rev-vdW-DF2 predicts that Sb2TeSe2 in C2/m, No. 12 has a K0 of 36 GPa. HSE03 predicts that Rh2NiInC in P4/mmm, No. 123 has a K0 of 227 GPa.